Simulation summary

N (elemental nitrogen) [Immm, #71], at 6 GPa / MS0 (remark: doubtful) / hole mass (harmonic mean over directions) 3.034 m_e
In3Al2B3P8 [P222, #16], under biaxial strain of +2% in the (010) plane / LDA / hole mass (harmonic mean over directions) 0.249 m_e
InGaAl5P7 [R3m, #160] / r²SCAN / hole mass (harmonic mean over directions) 0.406 m_e
PbZnTe2 [R3m, #160], under biaxial strain of +2% in the (0001) plane / SG4 / hole mass (harmonic mean over directions) 0.410 m_e
NaBaCdSb [F-43m] / HSE06 (remark: doubtful) / hole mass (harmonic mean over directions) 0.432 m_e
KAlHf2O6 [Amm2, #38] / r²SCAN+rVV10 / hole mass (harmonic mean over directions) 1.884 m_e
LiReO4 (lithium rhenate(VII)) [I4_1cd, #110] / MVS (remark: doubtful) / hole mass (harmonic mean over directions) 6.921 m_e
ZnAl2Se4 (zinc aluminum selenide) [R-3m, #166], +3% (0001) biaxial strain, out-of-plane dimension fixed / rev-vdW-DF2 / hole mass (harmonic mean over directions) 0.749 m_e / energy relative to the unstrained cell 15.47 meV/atom / mean in-plane stress, positive in tension 3.347 GPa
Sb4Ta2O11 [P-1, #2], +3% (001) biaxial strain, out-of-plane dimension fixed / r²SCAN / hole mass (harmonic mean over directions) 2.216 m_e / energy relative to the unstrained cell 10.75 meV/atom / mean in-plane stress, positive in tension 3.607 GPa
ZnAl2O4 spinel [Fd-3m], +3.6% biaxial strain in the (111) plane / GLLB-SC / hole mass (harmonic mean over directions) 1.033 m_e
PbCdSeTe [P3m1, #156] / r²SCAN / hole mass (harmonic mean over directions) 0.448 m_e
AgYS2 [Amm2, #38] / GGA-PBEsol (remark: doubtful) / hole mass (harmonic mean over directions) 1.398 m_e
SrAuO2 [C2/m, #12] / MS-B86bl (remark: doubtful) / hole mass (harmonic mean over directions) 1.545 m_e
NiGeF4 [Pmn2_1, #31] / GGA-PBEsol (remark: doubtful) / hole mass (harmonic mean over directions) 1.336 m_e
C2N2Te [Cmce, #64], at 1.5 GPa / HLE16 / hole mass (harmonic mean over directions) 1.521 m_e
C7H5Br2NO2 [P-1, #2], -2% axial strain in the [001] direction / optB88-vdW / hole mass (harmonic mean over directions) 2.871 m_e
Zr2N2Te [Immm, #71] / GGA-PBEsol (remark: doubtful: the gap is so narrow that the bands may be inverted) / hole mass (harmonic mean over directions) 0.667 m_e
C2H6O6 [P2_1/c, #14], at 6 GPa / rVV10 (remark: doubtful) / hole mass (harmonic mean over directions) 1.585 m_e
Sc5GaN6 [C2/m, #12], +3% (001) biaxial strain, out-of-plane dimension fixed / r²SCAN / hole mass (harmonic mean over directions) 0.418 m_e / mean in-plane stress, positive in tension 14.26 GPa
Hf3ZrO8 [P-4m2] / SCAN (remark: doubtful) / hole mass (harmonic mean over directions) 1.246 m_e
In6Te2Se3S [P3m1] / r²SCAN+D3(BJ) / hole mass (harmonic mean over directions) 0.230 m_e / shear modulus (Hill average) 14.67 GPa / Young's modulus (Hill average) 36.94 GPa / elastic constant C11 66.90 GPa / elastic constant C12 20.93 GPa
stannite Ag2ZnGeS4 / BEEF-vdW (remark: doubtful) / hole mass (harmonic mean over directions) 0.335 m_e
PbCoF4 [C2/m, #12] / LAK (remark: doubtful) / hole mass (harmonic mean over directions) 4.407 m_e
Al6Sn5 [R-3c] / r²SCAN+D3(BJ) / hole mass (harmonic mean over directions) 0.097 m_e
HfZrMo4O16 [C2/m, #12] / GGA-PBEsol (remark: doubtful) / hole mass (harmonic mean over directions) 2.079 m_e
CsBi2NbSe6 [C2/m, #12] / GGA-PBEsol (remark: doubtful) / hole mass (harmonic mean over directions) 0.545 m_e
Mg3Y2O6 [R3m] / GGA-PBEsol (remark: doubtful) / hole mass (harmonic mean over directions) 2.142 m_e
C6HF2N3O6 [C2, #5], at 1.5 GPa / PBEsol+D3(BJ) / hole mass (harmonic mean over directions) 3.917 m_e
monoclinic hafnium(IV) oxide [P2_1/c, #14], under biaxial strain of -2.25% in the (001) plane / mBJ (remark: doubtful) / hole mass (harmonic mean over directions) 3.073 m_e
SrYAgSe3 [Cmcm], +0.5% biaxial strain in the (100) plane / r²SCAN / hole mass (harmonic mean over directions) 0.480 m_e / energy relative to the unstrained cell 0.324 meV/atom / mean in-plane stress, positive in tension 0.451 GPa
Pb4Sn3Se2Te5 [R3m] / r²SCAN / hole mass (harmonic mean over directions) 0.158 m_e
Rb6Fe2O5 [Cm] / r²SCAN (remark: doubtful) / hole mass (harmonic mean over directions) 6.787 m_e